Calculated properties

ferroelectric orthorhombic hafnia, C replacing O complexed with Si replacing Hf, charge +1, spin 1/2, on the O site with 4 Hf at a mean 2.18 Å, about C1 symmetry, nucleus: Hf with 7 O at 2.01 to 2.36 Å, 3.23 Å from the atom with the most spin; DFT-HSE06 (remark: the electron may be partly the host's own); ∫(ρ↑ − ρ↓) dV over the atom's Voronoi cell: 0.008 electrons; p-orbital spin population in the atom's PAW sphere: 0.001 electrons; d-orbital spin population in the atom's PAW sphere: 0.006 electrons
zinc blende SiGe, interstitial Cr, an ordered alloy, charge +1, spin 5/2, about Td symmetry, nucleus: Cr with 4 Si at 2.51 Å and 6 Ge at 2.81 to 2.82 Å, part of the defect and with the most spin; r2SCAN on HSE06 geometries; ∫(ρ↑ − ρ↓) dV over the atom's Voronoi cell: 3.914 electrons
gallium(III) phosphide (GaP), O replacing P complexed with Te replacing P, charge +1, spin 1/2, about C1 symmetry, nucleus: Ga with 4 P at 2.36 Å, 3.87 Å from the atom with the most spin, the lower in isotropic coupling's size of 2 such; DFT-HSE06 (remark: this charge is never the stable one); ∫(ρ↑ − ρ↓) dV over the atom's Voronoi cell: 0.022 electrons; site-projected net spin of s character (PAW sphere): 0.007 electrons; p-orbital spin population in the atom's PAW sphere: 0.009 electrons; d-orbital spin population in the atom's PAW sphere: 0.004 electrons
gallium(III) nitride (GaN), As replacing N complexed with Mn replacing Ga, charge +1, spin 3/2, about Cs symmetry, nucleus: Mn with 3 N at 1.89 to 1.90 Å and 1 As at 2.28 Å, part of the defect and with the most spin; DFT-HSE06; ∫(ρ↑ − ρ↓) dV over the atom's Voronoi cell: 3.240 electrons; site-projected net spin of s character (PAW sphere): 0.027 electrons; p-orbital spin population in the atom's PAW sphere: 0.028 electrons; d-orbital spin population in the atom's PAW sphere: 3.127 electrons
indium(III) phosphide (InP), N replacing P complexed with interstitial H, charge 0, spin 1/2, about C3v symmetry, nucleus: P with 4 In at 2.55 to 2.56 Å, 6.34 Å from the atom with the most spin, mean of 3 alike; DFT-HSE06; ∫(ρ↑ − ρ↓) dV over the atom's Voronoi cell: 0.016 electrons; site-projected net spin of s character (PAW sphere): 0.003 electrons; p-orbital spin population in the atom's PAW sphere: 0.008 electrons
4H-SiC in P63mc, Cd on Si's site, 4H polytype, charge 0, spin 1, on the hexagonal site of Si, about Cs symmetry, nucleus: Si with 4 C at 1.86 to 1.89 Å, 1.86 Å from the atom with the most spin; PBEsol on HSE06 geometries; ∫(ρ↑ − ρ↓) dV over the atom's Voronoi cell: 0.013 electrons
HfZrO4 in Pc, Ta on Hf's site next to a vacancy of O, polar orthorhombic phase, Hf and Zr in alternate (001) planes, charge -2, spin 1/2, on the O site with 1 Hf and 2 Zr at a mean 2.11 Å, about C1 symmetry, nucleus: Zr with 6 O at 2.03 to 2.31 Å, 3.06 Å from the atom with the most spin; DD-PBE0 on HSE06 geometries; ∫(ρ↑ − ρ↓) dV over the atom's Voronoi cell: 0.077 electrons
rutile SnO2 in P42/mnm, W on Sn's site, charge +1, spin 1/2, about D2h symmetry, nucleus: Sn with 6 O at 2.05 to 2.10 Å, 3.22 Å from the atom with the most spin, mean of 2 alike; PBEsol on HSE06 geometries (remark: sensitive to the k-mesh); ∫(ρ↑ − ρ↓) dV over the atom's Voronoi cell: 0.033 electrons
diamond-cubic Ge in Fd-3m, interstitial C, at the measured lattice, charge +1, spin 1/2, about C2v symmetry, nucleus: Ge with 4 Ge at 2.39 to 2.45 Å, 3.53 Å from the atom with the most spin, mean of 2 alike; r2SCAN on HSE06 geometries; ∫(ρ↑ − ρ↓) dV over the atom's Voronoi cell: 0.040 electrons
monoclinic ZrO2 in P21/c, C on O's site next to Si on Zr's site, charge +3, spin 1/2, on the O site with 3 Zr at a mean 2.09 Å, about C1 symmetry, nucleus: Si with 4 O at 1.71 to 1.84 Å and 1 C at 1.85 Å, part of the defect, 1.85 Å from the atom with the most spin; DD-PBE0 on HSE06 geometries; ∫(ρ↑ − ρ↓) dV over the atom's Voronoi cell: 0.024 electrons
diamond (carbon), substitutional Tc dopant, charge +1, spin 1, about Td symmetry, nucleus: C with 4 C at 1.52 to 1.54 Å, 5.06 Å from the atom with the most spin, mean of 12 alike; r2SCAN on HSE06 geometries; ∫(ρ↑ − ρ↓) dV over the atom's Voronoi cell: 0.002 electrons
hafnon (hafnium orthosilicate), La replacing Hf, charge +1, spin 1, about C1 symmetry, nucleus: La with 8 O at 2.31 to 2.46 Å, part of the defect, 4.84 Å from the atom with the most spin; DFT-HSE06 (remark: the defect's images may have set the spin's place); ∫(ρ↑ − ρ↓) dV over the atom's Voronoi cell: 0.008 electrons; site-projected net spin of s character (PAW sphere): 0.001 electrons; p-orbital spin population in the atom's PAW sphere: 0.006 electrons; f-electron spin density integrated over the atomic PAW sphere: 0.001 electrons
gallium(III) arsenide (GaAs), As-on-Ga antisite complexed with a Ga-on-As antisite, charge -1, spin 1/2, about C3v symmetry, nucleus: Ga with 4 As at 2.44 to 2.46 Å, 2.46 Å from the atom with the most spin, mean of 6 alike; PBEsol on HSE06 geometries (remark: this charge is never the stable one); ∫(ρ↑ − ρ↓) dV over the atom's Voronoi cell: 0.017 electrons
silicon (Si), substitutional In dopant complexed with interstitial Cr, charge 0, spin 5/2, about C3v symmetry, nucleus: Si with 4 Si at 2.32 to 2.36 Å, 4.82 Å from the atom with the most spin, mean of 3 alike; DFT-HSE06; ∫(ρ↑ − ρ↓) dV over the atom's Voronoi cell: 0.013 electrons; site-projected net spin of s character (PAW sphere): 0.003 electrons; p-orbital spin population in the atom's PAW sphere: 0.001 electrons; d-orbital spin population in the atom's PAW sphere: 0.002 electrons
sinoite (disilicon dinitride oxide), Al replacing Si complexed with B replacing Si, charge 0, spin 1, about C1 symmetry, nucleus: Si with 1 O at 1.62 Å and 3 N at 1.70 to 1.77 Å, 1.77 Å from the atom with the most spin; DD-PBE0 on HSE06 geometries; ∫(ρ↑ − ρ↓) dV over the atom's Voronoi cell: 0.003 electrons
C-type yttria, Hf replacing Y complexed with interstitial H, charge -1, spin 1/2, on the Y site with 6 O at a mean 2.28 Å, about C1 symmetry, nucleus: Y with 6 O at 2.27 to 2.36 Å, 3.81 Å from the atom with the most spin; DFT-HSE06; ∫(ρ↑ − ρ↓) dV over the atom's Voronoi cell: 0.129 electrons; site-projected net spin of s character (PAW sphere): 0.007 electrons; p-orbital spin population in the atom's PAW sphere: 0.014 electrons; d-orbital spin population in the atom's PAW sphere: 0.068 electrons; f-electron spin density integrated over the atomic PAW sphere: 0.002 electrons
aluminum nitride (AlN), B replacing Al complexed with Sc replacing Al, charge -1, spin 1/2, about C1 symmetry, nucleus: Al with 4 N at 1.88 to 1.90 Å, 5.31 Å from the atom with the most spin; DD-PBE0 on HSE06 geometries; ∫(ρ↑ − ρ↓) dV over the atom's Voronoi cell: 0.014 electrons
bixbyite In2O3 in Ia-3, Mo on In's site, charge +2, spin 1/2, on the In site with 6 O at a mean 2.19 Å, about C2 symmetry, nucleus: Mo with 6 O at 1.87 to 2.19 Å, part of the defect and with the most spin; DFT-HSE06; ∫(ρ↑ − ρ↓) dV over the atom's Voronoi cell: 0.813 electrons; site-projected net spin of s character (PAW sphere): 0.003 electrons; d-orbital spin population in the atom's PAW sphere: 0.753 electrons; f-electron spin density integrated over the atomic PAW sphere: 0.001 electrons
monoclinic gallium(III) oxide, Cl replacing O complexed with Li replacing Ga, charge +1, spin 1, on the Ga site with 4 O at a mean 1.84 Å and the O site with 3 Ga at a mean 1.91 Å, about Cs symmetry, nucleus: Ga with 4 O at 1.82 to 1.89 Å, 1.89 Å from the atom with the most spin, mean of 2 alike; DD-PBE0 on HSE06 geometries; ∫(ρ↑ − ρ↓) dV over the atom's Voronoi cell: -0.005 electrons
α-aluminum oxide in No. 167, La replacing Al complexed with Zr replacing Al, charge -1, spin 1, about C1 symmetry, nucleus: La with 8 O at 2.16 to 3.06 Å, part of the defect, 2.79 Å from the atom with the most spin; PBEsol on HSE06 geometries; ∫(ρ↑ − ρ↓) dV over the atom's Voronoi cell: 0.332 electrons
α-quartz germania in No. 152, F replacing O complexed with Y replacing Ge, charge -1, spin 1/2, about C1 symmetry, nucleus: F with 1 Y at 2.16 Å and 1 Ge at 2.17 Å, part of the defect, 2.17 Å from the atom with the most spin; DFT-HSE06 (remark: this charge is never the stable one); ∫(ρ↑ − ρ↓) dV over the atom's Voronoi cell: 0.130 electrons; site-projected net spin of s character (PAW sphere): 0.006 electrons; p-orbital spin population in the atom's PAW sphere: 0.096 electrons
hexagonal La2O3 in P-3m1, Sr on La's site next to a vacancy of O, charge 0, spin 1/2, on the O site with 6 La at a mean 2.73 Å, about Cs symmetry, nucleus: La with 6 O at 2.30 to 2.72 Å, with the most spin; DFT-HSE06; ∫(ρ↑ − ρ↓) dV over the atom's Voronoi cell: 0.131 electrons; site-projected net spin of s character (PAW sphere): 0.003 electrons; p-orbital spin population in the atom's PAW sphere: 0.010 electrons; d-orbital spin population in the atom's PAW sphere: 0.016 electrons; f-electron spin density integrated over the atomic PAW sphere: 0.005 electrons